Simulation summary

We ran RPBE//rev-vdW-DF2 on the elementary step HCHO* + * → CH2* + O* on Ru(10-11) and found that its reaction barrier measured from the adsorbed reactant is 0.68 eV and its energy of the activated complex relative to the reactant in the gas phase is -0.36 eV. We ran optB88-vdW//rev-vdW-DF2 on the elementary step NH3* + * → NH2* + H* on Ir(211) (remark: the same calculation in rev-vdW-DF2 missed its lab check) and found that its reaction barrier measured from the adsorbed reactant is 0.96 eV and its energy of the activated complex relative to the reactant in the gas phase is -0.47 eV. We ran rev-vdW-DF2 on the elementary step CH2CHCHCH2O* + * → CH2CHCHCH2* + O* on Rh(111) (remark: this method missed its lab check) and found that its reaction barrier measured from the adsorbed reactant is 0.70 eV. When the elementary step CH3CH2C(O)CCCHCHCH* + * → CH3CH2C(O)CCCHCHC* + H* on Mo(321) is calculated with rev-vdW-DF2 (remark: this method missed its lab check), the reaction barrier measured from the adsorbed reactant is 0.58 eV. We ran rev-vdW-DF2 on the elementary step NH3* + * → NH2* + H* on Pt(111) (remark: this method missed its lab check) and found that its reaction barrier measured from the adsorbed reactant is 1.38 eV and its energy of the activated complex relative to the reactant in the gas phase is 0.19 eV.